Ru (P63/mmc), free-standing 0.8 nm diameter [2-1-10] nanowire, 10 atoms per repeat, 300 K, current along the wire; PBEsol + non-self-consistent spin-orbit coupling on rescaled r²SCAN geometries (remark: not checked against measurements; functionals differ widely on its moments); ballistic conductance G_b: 9.05 G₀; ballistic conductance per unit cross-sectional area: 1.42 ×10¹⁵ S/m²; area-normalized ballistic conductance relative to bulk: 0.972; ratio of electrical conductivity to that of the bulk for a common constant relaxation time: 0.482
amorphous InGaZnO4 with a low mass density of 5.53 g cm⁻³, In atom (bonded to 5 O at 2.10 to 2.22 Å), pristine structure from quench run 8; HSE06 on r²SCAN geometries (remark: such values missed their lab check, which had only other elements; a learned potential made the glass); ¹¹⁵In NQCC (C_Q): -158 MHz
a free-standing (10-10) film of 4 cation layers cut from α (corundum, R-3c) Al2O3, indexed on a 4.8 × 4.8 × 13.0 Å cell, bare; r²SCAN+rVV10 (remark: not checked against measurements; the film left that phase as it relaxed, and what it became depends on the search); average nearest-neighbour bond length in cation plane 1 counted inwards from the surface (mean of upper and lower faces): 1.794 Å; average nearest-neighbour bond length in cation plane 2 counted inwards from the surface (mean of upper and lower faces): 1.877 Å
cubic tungsten (Im-3m), Pd on a lattice site (Pd(W)); DFT (r2SCAN) (remark: the same calculation in PBEsol missed its lab check); isotropic elastic dipole (positive for lattice expansion): -1.2 eV
cubic silicon carbide (F-43m), glide on (111) with slip vector 1/2[1-10], shuffle plane, p-type with a carrier density of 2×10²⁰ cm⁻³; LDA on r²SCAN geometries (remark: not checked against measurements); unstable stacking energy, atoms relaxed only perpendicular to the fault plane: 3821 mJ/m²
diamond cubic silicon (Fd-3m), Re on a lattice site (Re(Si)), total magnetic moment 1 μB for q = 0 and 0 μB for q = -1; DFT (r2SCAN) (remark: such values missed their lab check); luminescence band width at 0 K for capture of an electron by the defect with charge 0: 0.10 eV; PL FWHM (0 K, hole capture, initial charge -1): 0.09 eV
2-atom Ru cluster on the Pt(111) surface, best structure from the search, no reaction with the substrate; r²SCAN+rVV10 (remark: this method missed its lab check; includes a change of the slab's own moment; the program warned about an electronic state; its magnetic state differs between methods); energy gain per atom on clustering of isolated adatoms (positive if clustering is favorable): 0.11 eV; E_detach (one atom to an isolated adatom): 0.22 eV
gaseous Hf(CH3O)2(NH2)Cp; ωB97X-D3(BJ); total dipole moment: 0.90 D
dissociation of adsorbed SiIOCH3 into adsorbed CH3O and SiI on the Si-terminated TaSi2(10-12) surface; optB88-vdW//rev-vdW-DF2 (remark: not checked against measurements; a pose with a barely broken bond is lower); ΔE of reaction with adsorbates at infinite separation: -0.53 eV
hydroxylated (0001) surface of wurtzite ZnO with 5.6 bridging OH groups per nm², surface O atom (bonded to Zn, and to Sn of the adsorbate; accepting an H bond from O; 0.5 Å above the adsorbate-free surface's top heavy atom) beside the adsorbed product of the step O-H* + Sn(NMe2)4 → O-Sn(NMe2)3* + HNMe2, adsorbed at an areal density of 0.92/nm²; r²SCAN ΔSCF on r²SCAN+rVV10 geometries (remark: its lab check passed, but had no case like this; the slab has an unscreened polarization field; the slab's own field lowers the top's lines by roughly 0.2 eV against the substrate's; the product may have lower forms); O 1s core-level binding energy (CLBE, from the surface's pre-adsorption vacuum level, aligned to one measured peak): 532.21 eV; XPS chemical shift of O 1s from the substrate component: -1.06 eV; O 1s core-level shift excluding final-state screening, relative to the same line of the substrate: -1.08 eV
Ge dangling bond (backed by three O) with P in place of the Ge near the interface of nitrided GeO2 on Ge(001), 5.1 Å from interface 1 on the amorphous GeO2 side; hybrid DFT (HSE06) (remark: one site in one model; this method missed its lab check); P-31 A_iso for the atom with the most unpaired spin in the +1 charge state: 2403.3 MHz
amorphous In-Ga-Zn-O (In:Ga:Zn = 3:1:1), O atom (neighbours Ga at 2.01 Å (which has 5 O), In at 2.20 Å (5 O), In at 2.20 Å (5 O), In at 2.27 Å (5 O)), defect-free, melt-quenched sample 3, broadened by 1 eV, energy scale aligned to the experimental peak of ZnO; LAK with a full core hole on r²SCAN geometries (remark: not checked against measurements; a learned potential made the glass); O K-edge σ_abs at peak 1 of 3: 0.97 Mb; O K-edge XAS peak cross-section (peak 2 of 3): 0.67 Mb; absolute height of the 3rd of 3 oxygen K-edge absorption peaks: 0.43 Mb
hexagonal Al3Y (P63/mmc); RPBE + defect scattering theory (remark: not checked against measurements); residual resistivity per at.% excess Al in the dilute limit, with Al_Y antisite defects: 28.5 uOhm cm
polar o-ZrO2 co-doped on the cation sublattice with Y (6.25%) and Nb (6.25%), (001) film, equibiaxial strain 0%, one SQS realization, cell contents Zr28Y2Nb2O64; DFT (r2SCAN) (remark: not checked against measurements); average low-frequency dielectric constant at constant strain: 27.0; out-of-plane static dielectric constant at fixed strain: 29.2; ⟨ε_∞⟩: 5.07; static relative permittivity ε_r along the long axis a at constant strain: 22.5; clamped static relative permittivity along b: 29.4; clamped static relative permittivity along the polar axis c: 29.2
HfZrO4 (Pc), Au on Hf's site, polar orthorhombic phase, Hf and Zr in alternate (001) planes, charge +1, atom: O with 1 Hf at 2.02 Å and 2 Zr at 2.02 to 2.14 Å, 2.9 Å from the defect; HSE06 ΔSCF on r²SCAN geometries (remark: such values missed their lab check); O 1s core-level shift relative to the same site in the perfect crystal: -0.49 eV; O 1s core-level binding energy shift relative to the average over O sites in the perfect crystal: -0.24 eV
shorted metal-ferroelectric-metal structure of Pca2_1 Hf0.5Zr0.5O2(001) with Ti-terminated TiB2(0001) as top and bottom electrodes, 8 cation planes thick, ordered alloy, AlB2-type TiB2 strained to fit the film, abrupt single-domain model, polarization counted from cubic fluorite, at the interface that the polarization points toward; r²SCAN+rVV10 (remark: not checked against measurements; the film reconstructed here); O(film)–Ti(electrode) contacts per unit interface area: 22.7 per nm²; shortest distance from a film oxygen atom to an electrode titanium atom: 1.99 Å; average contact length d_avg from oxygen in the film to titanium in the electrode: 2.21 Å; Hf(film)–Ti(electrode) contacts per unit interface area: 13.9 per nm²; shortest distance from a film hafnium atom to an electrode titanium atom: 2.87 Å; average contact length d_avg from hafnium in the film to titanium in the electrode: 3.33 Å